Calculated properties

Q: What does HSE06 give for the Sn_Hf-Sn_Hf associate in monoclinic hafnium oxide [P21/c, monoclinic] (charge +1, spin 1/2, about C1 symmetry, nucleus: Hf with 7 O at 2.04 to 2.24 Å, 2.24 Å from the atom with the most spin) (remark: the isotropic part lacks core polarization)?
A: The isotropic ¹⁷⁷Hf hyperfine coupling a is -14.5 MHz and the axial ¹⁷⁷Hf hyperfine coupling b (A∥ = a + 2b) is -0.71 MHz.